Computed values

V₂Co₃NiSi₆ [No. 160], neutral vanadium on the silicon site (site 6 of 6), 36-atom supercell, referenced to the pure elements / GGA-PBEsol / E_form: 2.07 eV
Ti₅Tl₃ [No. 65] / r²SCAN / density of electronic states g(E) within roughly 0.4 eV on either side of the Fermi level: 0.893 states/eV per atom / spin polarization near E_F: 7.10 % / maximum site-projected spin moment: 1.027 μB
BaMg₄GeSi₂ [No. 123], neutral point defect Mg_{Si}, supercell of 32 atoms / HISS / density of electronic states g(E) within roughly 0.4 eV on either side of the Fermi level: 0.145 states/eV per atom
Sr₂PtNi₃Sb₄ [No. 115], neutral point defect Pt_{Sb} (site 2 of 3), supercell of 30 atoms / r²SCAN / density of electronic states g(E) within roughly 0.4 eV on either side of the Fermi level: 0.577 states/eV per atom